{"formula": "SnSiC₂", "sg": "Pmm2, no. 25", "xc": "rev-vdW-DF2", "remark": "doubtful: the k-mesh, or the interpolation on it, may be too coarse", "DOS within ~0.2 eV of EF [states/eV per atom]": 0.348}